{"formula": "ZnO", "sg": "P63mc", "case": "Be on Zn's site at the prismatic stacking fault on (11-20), with a shift of 1/2[1-101], charge 0", "xc": "PBEsol on r²SCAN geometries", "remark": "not checked against measurements", "ΔE_seg (site adjacent to the fault plane, nearest position, negative = segregation favored) [eV]": 0.042, "segregation energy at the lowest-energy site near the fault (negative = bound) [eV]": -0.091}
{"formula": "vacancy-compensated In-doped Hf0.5Zr0.5O2 in the antipolar Pbca structure, 18.8% In on cation sites, 4.69% V_O on O sites", "case": "cell and ions relaxed to zero stress, single Hf13Zr13In6O61 SQS cell", "xc": "DFT-PBEsol", "remark": "not checked against measurements", "smallest of the three pseudocubic lattice parameters [Å]": 5.053, "middle pseudocubic lattice parameter [Å]": 5.096, "maximum pseudocubic lattice parameter [Å]": 5.203}
{"formula": "(2×1)-reconstructed Si(100) surface with each dimer atom capped by one H", "case": "Hf atom (in Br3Hf; bonded to 3 Br, and to Si of the surface) of the adsorbed product of the step Si-H* + HfBr4 → Si-HfBr3* + HBr, surface coverage 0.85 nm⁻²", "xc": "PBEsol ΔSCF on r²SCAN+rVV10 geometries", "remark": "not checked against measurements; the product may have lower forms; less sure, as electrons probably drifted into a level that the hole pulls down; less sure for a transition metal in a compound", "ΔEB(Hf 4f7/2) relative to Hf bound to 4 Br in HfBr4(g) [eV]": -2.28}
{"formula": "HfSiO4 (hafnium orthosilicate)", "sg": "I41/amd", "case": "Zn_Hf center, charge -2, atom: Hf with 8 O at 2.02 to 2.31 Å, 3.5 Å from the defect", "xc": "r²SCAN ΔSCF", "remark": "such values missed their lab check, which had only other elements; the frozen core may make Hf's shifts 10 to 20% too large", "Hf 4f binding energy shift with respect to the pristine bulk [eV]": -0.76, "initial-state contribution to the Hf 4f core-level shift relative to the perfect crystal [eV]": -0.76, "final-state term of the Hf 4f CLS (referenced to the defect-free bulk) [eV]": 0.00}
{"formula": "gas-phase reaction Si(OMe)4 → Si(OMe)3 + OMe", "xc": "ωB97M-V//PBE0-D3(BJ) in PySCF", "remark": "not checked against measurements", "ΔH_diss(298 K) of the bond [kJ/mol]": 520.7}
{"formula": "amorphous InGaZnO4 cooled from the melt at 270 K/ps", "case": "H atom (neighbours Ga at 1.56 Å (which has 3 O); nearest O at 2.76 and 2.79 Å) at an O vacancy holding one H (charge 0; as H on metal; the missing O was bonded to 1 In, 1 Ga and 2 Zn; nearest metals Ga at 1.9 Å, Zn at 2.4 Å, Zn at 2.5 Å, In at 2.9 Å and Ga at 3.4 Å)", "xc": "DFT-r2SCAN", "remark": "a learned potential made the glass; this form is never the stable one in HSE06", "site-projected s spin magnetisation (PAW sphere) [electrons]": 0.001}
{"formula": "tetragonal SrTiO3", "sg": "I4/mcm", "case": "vacancy of O next to a vacancy of Ti, charge -1, spin 1/2, on the O site with 4 Sr and 2 Ti at a mean 2.49 Å, about C1 symmetry, nucleus: O with 1 Ti at 2.00 Å and 4 Sr at 2.49 to 3.06 Å, with the most spin", "xc": "DFT-HSE06", "remark": "this charge is never the stable one; some of the distortion may be the host's own", "¹⁷O A_iso [MHz]": -37.8, "¹⁷O dipolar hyperfine coupling T (A∥ = a_iso + 2T) [MHz]": -114, "¹⁷O nuclear quadrupole coupling e²Qq/h [MHz]": -13.3, "asymmetry of the EFG tensor": 0.15, "spin density integrated over the atom's Voronoi cell [electrons]": 0.764, "l = 0 projected spin population in the atom's PAW sphere [electrons]": 0.010}
{"formula": "antipolar Pbca HfO2 co-doped with 6.25% Al and 3.12% Ti on the cation sublattice and charge-compensated by 1.56% vacancies on the O sublattice", "case": "cell and ions relaxed to zero stress, single Hf29Al2TiO63 SQS cell", "xc": "HSE06 on r²SCAN+rVV10 geometries", "remark": "not checked against measurements", "calculated band gap (counting any defect levels) [eV]": 4.7}
{"formula": "silanol-terminated SiO2(101) in the α-cristobalite structure, αOH = 4.9 OH/nm² (single silanols only)", "case": "reaction B-O-H* + HfCl4 → B-O-HfCl3* + HCl (next cycle's ligand exchange; following O-H* + BCl3 → O-BCl2* + HCl and then O-BCl2* + H2O → O-BCl(OH)* + HCl and then O-BCl(OH)* + H2O → O-B(OH)2* + HCl; the grafted B is bonded to one O of the surface), 1.63 nm² surface cell", "xc": "rev-vdW-DF2//r²SCAN+rVV10", "remark": "r2SCAN+rVV10 missed its lab check on barriers", "barrier height referenced to the adsorbed state [eV]": 0.62, "saddle-point energy relative to the separated reactants [eV]": -0.23, "reverse barrier from the adsorbed products [eV]": 0.27, "overall barrier height, largest energy difference between any state and a later, higher one, counting desorption [eV]": 0.83}
{"formula": "bare W(110)", "case": "MoCl5 adsorbed on a full inhibitor layer of 1,2,4-triazole (bound by triazole → C2H3N3*; 2.7 per nm²), 1.48 nm² cell", "xc": "r²SCAN+rVV10", "remark": "not checked against measurements; the inhibitors move aside, over an unknown barrier", "non-dissociative adsorption energy (negative if bound) [eV]": -2.60}
{"formula": "SiF3CH3* ⟶ CH3* + SiF3* dissociation on the mixed Ru/Si-terminated (110) facet of RuSi (CsCl type)", "xc": "harmonic transition-state theory on r²SCAN+rVV10//rev-vdW-DF2", "remark": "the same calculation in rev-vdW-DF2 missed its lab check on barriers; DFT didn't follow the whole path", "log10 of the forward rate constant in s⁻¹ at 200 °C": -1.0, "log10 of the forward rate constant in s⁻¹ at 300 °C": 1.0, "log10 of the forward rate constant in s⁻¹ at 400 °C": 2.5, "log10 of the site-normalized backward rate constant in s⁻¹ at unit coverages, 300 °C": 0.6, "log10 of the reactive uptake coefficient per gas-surface collision at T = 300 °C": -11.6}
{"formula": "Ga dangling bond (backed by three N) with added F near the interface of SiO2 on the polar faces of GaN", "case": "in the GaN, 0.6 Å away from interface 1 with SiO2, gallium face (0001)", "xc": "HISS", "remark": "one site in one model; the site was built around H, so may be tight; a lower structure may be missing; not checked against measurements", "F binding energy at fixed charge state q = 0 (free-atom reference, positive = bound) [eV]": 5.47, "fluorine binding energy referenced to the free atom (Fermi energy at the GaN valence-band maximum, positive if favourable) [eV]": 2.06, "F removal energy referenced to the free atom at EF = (Ec + Ev)/2 of GaN (positive if bound) [eV]": 4.09, "energy released on binding a free F atom with the Fermi level at the bottom of the GaN conduction band [eV]": 5.47}
{"formula": "adsorbate-free Rh (111) facet", "case": "C atom (in C2H6Al; bonded to 3 H and Al, and to Rh of the surface) of reacted AlHMe2 (split into C2H6Al (on Rh) and H (on Rh)), surface coverage 1.01 nm⁻²", "xc": "r²SCAN+rVV10", "remark": "other products may be lower", "C–H bond length [Å]": 1.10, "C–Al bond length [Å]": 2.34, "distance from adsorbate C to the bonded surface Rh atom [Å]": 2.14, "height along the surface normal, measured from the adsorbate-free slab's topmost heavy atom [Å]": 2.3}
{"formula": "N_Ni in NiSi(010) (Ni/Si-terminated, site depth 3.3 Å)", "case": "b < a < c setting, N relaxes off-site", "xc": "rev-vdW-DF2", "z(N) − z(top atoms of clean surface) [Å]": -3.29, "shift of N from its lattice site [Å]": 1.07, "shortest N–Si distance [Å]": 1.81, "shortest N–Ni distance [Å]": 1.95, "atoms-in-molecules (AIM) charge of nitrogen [e]": -2.09, "largest atomic displacement in the host lattice [Å]": 0.42}
{"formula": "isolated Ca⁰–Tc⁰ atom pair", "case": "pair energy minus the sum of the isolated-atom energies, lowest state found", "xc": "scalar-relativistic CCSD(T)", "remark": "not checked against measurements", "pair potential V(r) at r = 0.7 Å [eV]": 522.9, "pair potential V(r) at r = 0.8 Å [eV]": 308.9, "pair potential V(r) at r = 0.9 Å [eV]": 185.6, "pair potential V(r) at r = 1 Å [eV]": 115.4, "pair potential V(r) at r = 1.1 Å [eV]": 73.43, "pair potential V(r) at r = 1.2 Å [eV]": 47.21}
{"formula": "C replacing O in the TaN(001)/m-HfO2(001)/TaN(001) MIM stack", "case": "d = 2.2 Å from the electrode's outermost plane, interface 1, 2 Hf + 1 Ta coordination, 7.5×10¹³ cm^-2", "xc": "LAK", "remark": "one site in one model; only its sign was checked against measurements", "electron barrier shift (positive for an increase in effective work function) [eV]": 0.33}
{"formula": "a free-standing (001) film of 6 cation layers cut from polar orthorhombic (Pca21) HfO2", "case": "polar axis c, with 1 HCl taken up on each face per 26 Å² cell, faces named by its polarization as cut", "xc": "r²SCAN on r²SCAN+rVV10 geometries", "remark": "not checked against measurements; the film left that phase as it relaxed, and what it became depends on the search; rough, as the bare film leaves this phase", "mean HCl uptake energy per molecule, relative to the adsorbate-free film (negative if downhill) [eV]": -1.979}
{"formula": "Ta3N5 (tantalum(V) nitride)", "sg": "Cmcm", "case": "Al_Ta center, 8f Wyckoff site, 6 N neighbours, mean distance 2.09 Å", "xc": "DD-RSH-CAM", "shortest Al–N bond length, q = +2 [Å]": 1.89, "distance of the Al atom from the lattice site, charge +2 [Å]": 0.60, "shortest Al–N bond length, q = -2 [Å]": 1.93, "distance of the Al atom from the lattice site, charge -2 [Å]": 0.02}
{"formula": "wurtzite-structure GaN containing 25 at.% calcium and 25 at.% tin relative to total cations", "case": "cell and ions relaxed to zero stress, single Ga24Ca12Sn12N48 SQS cell", "xc": "DFT-HSE06", "remark": "this method missed its lab check", "calculated band gap (counting any defect levels) [eV]": 1.1}
{"formula": "In-Ga-Zn oxide (amorphous, 3:1:1 metal atomic ratio)", "case": "O atom (bonded to 3 In; to 4 In without the defect; 3.21 Å from the defect) at an O vacancy holding two H (charge +2; as one H on metal and a hydroxyl; the missing O was bonded to 3 In and 1 Ga; nearest metals Ga at 1.7 Å, In at 2.3 Å, In at 2.6 Å, In at 2.9 Å and In at 3.3 Å)", "xc": "DFT-r2SCAN", "remark": "not checked against measurements; a learned potential made the glass; without the cell's charged background, about 0.2 eV higher per unit of positive charge; with the core hole its sign may differ", "initial-state oxygen 1s core-electron binding energy minus its mean value in the film without defects [eV]": -0.28, "initial-state O 1s core-level shift (CLS) from the same atom's binding energy in the pristine structure [eV]": -0.26}
{"formula": "H interstitial defect in the vicinity of the orthorhombic Hf0.5Zr0.5O2(100)/a-SiO2 interface", "case": "4.1 Å into the orthorhombic Hf0.5Zr0.5O2 from interface 2, bonded to 1 O at charge +1, bonded to 1 Hf + 2 Zr at charge -1", "xc": "DFT-HSE06", "remark": "one site in one model; a metastable level; the H stays a proton, with its electrons on the stack's own atoms; this method missed its lab check", "(0/-1) charge transition level above the VBM of orthorhombic Hf0.5Zr0.5O2 [eV]": 2.58, "transition level below conduction band of orthorhombic Hf0.5Zr0.5O2 (0/-1) [eV]": 2.99, "0/-1 CTL referenced to the VBM of amorphous SiO2 [eV]": 2.97, "trap depth below the conduction band of amorphous SiO2, 0/-1 transition [eV]": 4.50}
{"formula": "isolated V⁰–Lu⁰ atom pair", "case": "interaction energy as a fraction of the bare internuclear repulsion, lowest state identified", "xc": "scalar-relativistic r²SCAN", "remark": "not checked against measurements", "screening function at an interatomic distance of 0.3 Å": 0.116, "screening function at an interatomic distance of 0.35 Å": 0.0903, "screening function at an interatomic distance of 0.4 Å": 0.0701, "screening function at an interatomic distance of 0.45 Å": 0.0547, "screening function at an interatomic distance of 0.5 Å": 0.0432, "screening function at an interatomic distance of 0.6 Å": 0.0279}
{"formula": "one Ag atom on free-standing monolayer 1T-HfSe2 with one Se vacancy in the upper face", "xc": "HSE06+rVV10 on r²SCAN+rVV10 geometries", "remark": "not checked against measurements", "energy barrier for penetration through the sheet from above, measured from the landing site [eV]": 2.49, "crossing barrier from the lower face to the upper face, with the landed adatom as initial state [eV]": 0.49}
{"formula": "amorphous Al2O3 with 7.2 OH/nm²", "case": "reaction O-H* + Si3H8 → O-SiH(SiH3)2* + H2, 1.11 nm² supercell", "xc": "r²SCAN+rVV10", "remark": "not checked against measurements; one patch of a glass that a learned potential made; other bonds change too; the slab has a lower form", "reaction energy with the products still adsorbed, referenced to the separated reactants [eV]": -0.79, "reaction energy to the fully separated products, referenced to the separated reactants [eV]": -0.66, "byproduct desorption energy, E_des [eV]": 0.13}